DFT results

| Crystal | Symmetry | Case | Functional | Specific surface energy [J m-2] |
|---|---|---|---|---|
| Au3KSn3 | Pmmn | (001) slab | r²SCAN | 0.44 |